Simulation summary

* W2GeSi3(010) surface in Immm, slab thickness = 11.9 Å: DFT-r2SCAN mean nearest-neighbour distance 2.560 Å, slab thickness d between the centres of the outermost atoms 11.06 Å, shortest interatomic contact 2.437 Å
* Ca2Al2O5 in Fmmm, Zn substituting for Al (4-fold site), 1 in 8: optB88-vdW (remark: doubtful: it includes the strain energy of another functional's geometry) substitution energy 5.16 eV
* RhCoLa6C8 in P-1: DFT-PBEsol volume per atom 16.8 A^3/atom
* CrHfP, (001) film, roughly 8 angstroms thick: DFT-PBEsol work function 4.08 eV
* Sn5GaMg4(101) surface in P4/mmm, slab thickness = 9.9 Å: MS-B86bl (remark: doubtful) electronic density of states near the Fermi level (within about 0.2 eV) 0.450 states/eV per atom
* AgNbZr2, (110) film, approx. thickness 7 Å, Au instead of the outermost Ag: DFT-PBEsol work function 4.21 eV
* NiRhBa2(11-20) surface in R3m, slab thickness = 8.5 Å: DFT-r2SCAN mean nearest-neighbour distance 2.704 Å, slab thickness d between the centres of the outermost atoms 6.723 Å, shortest interatomic contact 2.347 Å
* BaRhPtIn2 in P4/nmm, (100) surface, 9.3 Å film: DFT-r2SCAN electronic density of states near the Fermi level (within about 0.2 eV) 0.397 states/eV per atom
* V6RhPt in Pm-3, Ir substituting for Rh, 1 in 4: AM05 electronic density of states near the Fermi level (within about 0.4 eV) 1.121 states/eV per atom
* Sn2HfSe6 in R-3: rVV10 (remark: doubtful: it relaxed to a cell whose proportions differ from the given one's by over 8%) electronic density of states near the Fermi level (within about 0.2 eV) 0.290 states/eV per atom
* Al2PdLa2(001) surface in C2/m, slab thickness = 9.2 Å: HISS computed E_gap 0.00 eV
* Lu2Ge2O7(110) surface in C2/m, slab thickness = 5.4 Å: DFT-HSE06 mean nearest-neighbour distance 1.815 Å, slab thickness d between the centres of the outermost atoms 4.304 Å, shortest interatomic contact 1.728 Å
* V3Mg2O8(100) surface in C2/m, slab thickness = 9.8 Å: HISS (remark: doubtful: this k-mesh is coarse for a metal) E_vac − E_VBM 5.62 eV
* Cr3Nb3C in Fd-3m: MACE-MPA-0 (machine-learned potential) ΔE_f -0.22 eV per atom
* IrTi3 in Fm-3m, neutral B interstitial defect, supercell of 32 atoms: DFT-r2SCAN electronic density of states near the Fermi level (within about 0.4 eV) 1.263 states/eV per atom
* Pd in Fm-3m, (311) surface, 5.8 Å film: DFT-PBEsol electronic density of states near the Fermi level (within about 0.2 eV) 2.127 states/eV per atom
* BiSb2GaTe6 in Cm, sheet, 2 layers: rVV10 computed E_gap 0.35 eV
* GaInF6 in P-31c, neutral Ga antisite on the In site, 48 atoms per supercell, pure elements as reference: PET-OMat-S (machine-learned potential) formation energy -0.04 eV
* Rh3Cr(0001) surface in P6_3/mmc, slab thickness = 4.2 Å: DFT-PBEsol electronic density of states near the Fermi level (within about 0.2 eV) 1.586 states/eV per atom, spin polarization P close to the Fermi level 36.00 %, max. atomic spin moment m_s 2.103 μ_B
* In4RhLa3 in Im-3m: DFT-PBEsol volume per atom 26.5 A^3/atom
* L21 GaNi2V: DFT-HSE06 (remark: doubtful: it includes the strain energy of another functional's geometry) ΔE_f -0.32 eV per atom
* HfCoSi in Pnma, (001) surface, 14.0 Å film: DFT-r2SCAN mean nearest-neighbour distance 2.420 Å, slab thickness d between the centres of the outermost atoms 12.81 Å, shortest interatomic contact 2.246 Å
* AuPd2Ba(11-20) surface in R-3m, slab thickness = 4.6 Å: SCAN+rVV10 work function 3.94 eV
* Zn4Ru(110) surface in I4/m, slab thickness = 4.4 Å: DFT-PBEsol surface energy 1.29 J m⁻²